| Formula | Symmetry | System | Method | Formation energy [eV] |
|---|---|---|---|---|
| Rh3Cu | P-6m2, hexagonal | neutral rhodium on the copper site, 36-atom cell, Cu-rich | DFT-r2SCAN | -0.06 |
| Mg2NiO3 | P-3m1 | neutral O vacancy (next to 3 Mg and 3 Ni), 54-atom cell, from the pure elements | r2SCAN+rVV10 | 5.92 |